First-principles data

According to rev-vdW-DF2, cyclic C(CHCH3)CHCHCHCHCH adsorbed on the Mo(110) surface has a smallest bond length between H of the adsorbate and Mo of the surface of 2.14 Å, a smallest bond length between C of the adsorbate and Mo of the surface of 2.15 Å and a longest carbon-carbon bond length in the adsorbate of 1.52 Å.